HSE predicts that Cr on Ga's site in zinc-blende GaAs (F-43m) (charge -1, spin 2, about Cs symmetry, nucleus: As with 3 Ga at 2.41 to 2.44 Å and 1 Cr at 2.48 Å, 2.48 Å from the atom with the most spin) (remark: the isotropic part lacks core polarization; in a test radical the isotropic part was over 25% off the all-electron value) has a ⁷⁵As A-tensor principal value closest to zero of -32.3 MHz, a ⁷⁵As principal hyperfine coupling constant of intermediate magnitude of -33.4 MHz and a ⁷⁵As principal hyperfine coupling constant of largest magnitude of -51.1 MHz.
HSE predicts that a C–As defect pair (C_i–As_C) in cubic diamond (C) (charge +2, spin 1/2, about Cs symmetry, nucleus: As with 4 C at 1.78 to 1.82 Å, part of the defect, 2.35 Å from the atom with the most spin) (remark: the isotropic part lacks core polarization; in a test radical the isotropic part was over 25% off the all-electron value) has a ⁷⁵As A-tensor principal value closest to zero of -36.3 MHz, a ⁷⁵As principal hyperfine coupling constant of intermediate magnitude of -40.2 MHz and a ⁷⁵As principal hyperfine coupling constant of largest magnitude of -51.2 MHz.